Computed values

Q: What does r²SCAN+U give for Mg3VO4 [P2/c, #13]?
A: The modulus of rigidity (G) is 127 GPa, the Young's modulus is 306 GPa, the Poisson's ratio ν is 0.20, the crystal density is 4.11 g/cc, the hydrostatic bulk modulus is 171 GPa and the universal anisotropy index A^U is 0.00.

Q: What does r2SCAN meta-GGA give for Zr2FeCoIr2Al2 [P-4m2]?
A: The modulus of rigidity (G) is 102 GPa, the Young's modulus is 261 GPa, the Poisson's ratio ν is 0.28, the crystal density is 10.2 g/cc, the hydrostatic bulk modulus is 197 GPa and the universal anisotropy index A^U is 0.06.

Q: What does r2SCAN meta-GGA give for Zr3Se4 [Cmmm, #65]?
A: The modulus of rigidity (G) is 41.9 GPa, the Young's modulus is 108 GPa, the Poisson's ratio ν is 0.29, the crystal density is 6.24 g/cc, the hydrostatic bulk modulus is 86.1 GPa and the universal anisotropy index A^U is 2.6.

Q: What does r2SCAN meta-GGA give for Cr2RhB2 [Immm, #71]?
A: The modulus of rigidity (G) is 108 GPa, the Young's modulus is 272 GPa, the Poisson's ratio ν is 0.26, the crystal density is 7.29 g/cc, the hydrostatic bulk modulus is 180 GPa and the universal anisotropy index A^U is 3.2.